compound; functional; remark; reaction energy (each species adsorbed separately) [eV]
cyclo[C(CH2CH3)CH2CH2CHCHCH]* → cyclo[C(CH2CH3)CH2CHCHCHCH]* + H* on Mo(321); rev-vdW-DF2; not checked against measurements; -0.54
cyclo[C(C(CH2)(CH3))CHCHC(CH3)CHCH]* + O* → cyclo[C(C(CH)(CH3))CHCHC(CH3)CHCH]* + OH* on Ru(0001); r2SCAN+rVV10//rev-vdW-DF2; not checked against measurements; 0.57